Calculated properties

With HSE06 hybrid DFT, we obtain for a (110)-oriented film of Cr4Al (approx. thickness: 9 Å, orientation: {310} (parent cubic basis), substitution: Mo for outermost Cr) a theoretical bandgap of 0.0 eV.